Computed values

Within r2SCAN, Ba2SrGa2O6 (I4/mmm) is found to have a r²SCAN energy gap without spin-orbit interaction of 1.61 eV.
yttrium oxyorthogermanate (No. 15) was studied in r2SCAN, where its r²SCAN energy gap without spin-orbit interaction equals 4.81 eV.